According to r2SCAN+rVV10 with HSE06 band edges, PdS2 on PtTe2 (remark: this method failed a lab check: barrier for holes) has a barrier height for holes going from PtTe$_{2}$ to PdS$_{2}$ of 1.63 eV.
At the r2SCAN+rVV10 with HSE06 band edges level, a bilayer with BN on top of ZrS$_{3}$ (remark: this method failed a lab check: barrier for holes) shows a barrier height for holes going from ZrS$_{3}$ to BN of 0.0561 eV.